DFT results

Q: What does r2SCAN meta-GGA give for C$_{5}$Si [P3m1] (+1.5% biaxial strain in the (0001) plane)?
A: The electron effective mass m* is 0.42 mₑ.

Task: estimate the DFT (PBE) result for SnSi$_{5}$C$_{6}$ [P3m1].
Answer: mean atomic volume 11.5 Å^3/atom

Q: What does r2SCAN meta-GGA give for Ag2PdBr4 [P4/mmm] (on the lattice of K2PdBr4)?
A: The computed min. direct gap is 1.406 eV.

Q: What does r2SCAN+rVV10 give for ordered W$_{0.25}$Mo$_{0.75}$Te$_{2}$ [Imm2] (at 4.5 GPa) (remark: doubtful)?
A: The electron effective mass m* is 0.42 mₑ.

Task: estimate the MACE-MPA-0 (machine-learned potential) result for MgHg5S3Se3 [Pm] (remark: without LO-TO splitting).
Answer: highest phonon wavenumber at q = 0 (without LO–TO splitting) 298 cm⁻¹

Task: estimate the DFT (PBE) result for SiPt [I$\bar{4}$m2].
Answer: electronic density of states near the Fermi level (within about 0.2 eV) 0.500 states/eV per atom and Fermi velocity averaged over the Fermi surface 7.250 10⁵ m/s

Task: estimate the r2SCAN meta-GGA result for 3R-MoS2 [R3m] (+3.6% uniaxial strain along [11-20], other dimensions held).
Answer: computed band gap 0.72 eV

Task: estimate the PET-OMAD-S (machine-learned potential) result for ordered AlP$_{0.2}$Sb$_{0.8}$ [R3m].
Answer: elastic stiffness c44 25.27 GPa

Task: estimate the AM05 result for Mo$_{3}$GeSi$_{5}$ [Cm].
Answer: mean atomic volume 13.4 Å^3/atom

Task: estimate the vdW-DF-cx result for LaB$_{2}$C$_{2}$ [P4/mbm] (+0.5% uniaxial strain along [110]).
Answer: electronic density of states near the Fermi level (within about 0.2 eV) 0.198 states/eV per atom

Q: What does DFT (PBEsol) give for BiNiO3 [R3c] (+1% biaxial strain in the (0001) plane)?
A: The ε$_{⊥}$ (normal to the (0001) plane) is -1.122 %.

Q: What does DFT (PBEsol) give for K$_{3}$Re$_{2}$OBr$_{10}$ [I4/mmm] (-2% uniaxial strain along [001])?
A: The unit-cell edge length a is 7.444 angstrom, the cell parameter along the c axis is 17.33 angstrom, the crystal density is 4.514 g/cm³, the mean nearest-neighbor separation is 2.564 angstrom, the minimum first-shell distance around O is 1.833 angstrom and the longest O bond length in the first coordination shell is 1.833 angstrom.

Task: estimate the MACE-MPA-0+D3(BJ) (machine-learned potential) result for ordered In$_{0.75}$Ga$_{0.25}$Se [P3m1] (-1.5% uniaxial strain along [1-100]).
Answer: E$_{strain}$ 1.220 meV atom⁻¹ and stress along the uniaxial loading direction (positive for tension) -0.897 GPa

Q: What does DFT (PBEsol) give for A15 Mo3Ga [Pm-3n]?
A: The crystal density is 10.00 g/cm³, the mean nearest-neighbor separation is 2.530 angstrom, the unit-cell edge length a is 4.915 angstrom and the average distance from the Mo site to its 14 nearest neighbors is 2.856 angstrom.
In the lab, it shows a = 4.945 Å (A15).

Q: What does PET-OMAD-S (machine-learned potential) give for MoRu intermetallic [P$\bar{6}$m2] (+2.4% biaxial strain in the (0001) plane, other dimensions held)?
A: The E$_{strain}$ is 30.04 meV atom⁻¹ and the mean in-plane normal stress in the tension-positive convention is 13.24 GPa.

Q: What does SCAN give for RuIn$_{3}$ intermetallic [P4$_{2}$/mnm] (remark: doubtful: it includes the strain energy of another functional's geometry)?
A: The E$_{form}$ is -0.26 eV atom⁻¹.

Task: estimate the DFT (PBEsol) result for WNbCSi [R3m] (+3.6% biaxial strain in the (0001) plane).
Answer: mean atomic volume 13.7 Å^3/atom

Task: estimate the DFT (PBEsol) result for CsGaRe2O6 [P4/mmm].
Answer: unit-cell edge length a 5.916 angstrom, cell parameter along the c axis 3.774 angstrom, crystal density 8.434 g/cm³, mean nearest-neighbor separation 1.985 angstrom, minimum first-shell distance around O 1.869 angstrom and longest O bond length in the first coordination shell 2.104 angstrom

Task: estimate the HSE06@PBE result for the tin platinum sulfide Sn$_{3}$PtS$_{8}$ [R$\bar{3}$m] (+1.6% biaxial strain in the (0001) plane, other dimensions held).
Answer: computed min. direct gap 1.835 eV

Q: What does SevenNet-l3i5 (machine-learned potential) give for the potassium bismuth tin oxide KBiSn$_{2}$O$_{6}$ [Amm2] (remark: without LO-TO splitting)?
A: The highest phonon wavenumber at q = 0 (without LO–TO splitting) is 709 cm⁻¹.

Q: What does r2SCAN+rVV10 give for ordered NiGe$_{0.25}$Si$_{0.75}$ [R3] (-1.5% biaxial strain in the (10-10) plane)?
A: The electronic density of states near the Fermi level (within about 0.2 eV) is 0.327 states/eV per atom.

Q: What does GW (G0W0 from PBEsol) give for ZrSiO$_{4}$ [Cmmm]?
A: The computed band gap is 3.22 eV.
In experiments on ZrSiO4 (phase not stated), the band gap is 6.5 eV (approximate).

Task: estimate the DFT (PBEsol) result for Chevrel-phase Mo$_{6}$SnS$_{8}$ (+1.6% uniaxial strain along [0001], other dimensions held).
Answer: E$_{strain}$ 2.976 meV atom⁻¹ and stress along the uniaxial loading direction (positive for tension) 3.372 GPa

Task: estimate the r2SCAN meta-GGA result for ScBiO3 [R32].
Answer: E$_{form}$ -2.45 eV atom⁻¹

Q: What does WC give for a 2D sheet of Sb$_{3}$GaSe$_{4}$Te$_{2}$ (+6% biaxial strain in its plane) (remark: doubtful)?
A: The CBM depth below vacuum is 4.74 eV.

Task: estimate the SevenNet-0 (machine-learned potential) result for the lanthanum iron gold silicide La$_{2}$Fe$_{3}$AuSi$_{4}$ [P$\bar{4}$m2] (remark: not the ground state).
Answer: elastic stiffness c44 42.75 GPa

Q: What does GW (G0W0 from PBEsol) give for ordered YGa$_{0.5}$Al$_{0.5}$O$_{3}$ [P$\bar{6}$m2]?
A: The computed min. direct gap is 5.200 eV.

Q: What does DFT (PBE) give for the cobalt zinc arsenide Co$_{2}$ZnAs [Fm$\bar{3}$m]?
A: The magnetic moment is 0.34 μB per atom.

Q: What does DFT (PBEsol) give for FeTaO4 [F222] (+1.6% uniaxial strain along [100])?
A: The highest spin moment of any atom is 3.702 Bohr magnetons, the E$_{strain}$ is 2.588 meV atom⁻¹ and the stress along the uniaxial loading direction (positive for tension) is 4.359 GPa.
When unstrained FeTaO4 (P42/mnm) is measured, the ordered moment is 2.96 μB (for Fe, 77 K).

Task: estimate the mBJ result for the tin silicide SnSi$_{5}$ [P3m1] (+0.5% biaxial strain in the (0001) plane).
Answer: computed band gap 0.65 eV

Q: What does DFT-LDA give for ordered AlTe$_{0.25}$Se$_{0.5}$S$_{0.25}$ [P3m1]?
A: The mean atomic volume is 24.5 Å^3/atom.

Task: estimate the rigid-ion Morse (force field) result for cuprite Cu$_{2}$O (+3% uniaxial strain along [111]).
Answer: lowest Γ-point phonon frequency excluding acoustic modes (imaginary reported as negative) -28.60 cm⁻¹